Calculated properties

DD-r2SCAN predicts that the point defect Au_Hf in baddeleyite-type HfO2 (μ_tot(q = -3) = 0 μB, μ_tot(q = -4) = 1 μB) (remark: it has rearranged away from the named sites; one charge is never the lowest (negative U); from an extrapolated curve; such barriers missed their lab check, and real ones can be far lower) has a Marcus electron-capture barrier, q = -3 of 0.17 eV.
DD-r2SCAN gives Fe_i–H_i in diamond cubic Si (net magnetization 2 μB (q = +1), 3 μB (q = 0), metastable geometry for q = +1) (remark: such barriers missed their lab check, and real ones can be far lower) a Marcus electron-capture barrier, q = +1 of 2.30 eV, a classical barrier for hole capture at charge state 0 (configuration-coordinate diagram) of 0.06 eV and a Marcus activation energy for hole capture by the defect in charge state 0 of 0.04 eV.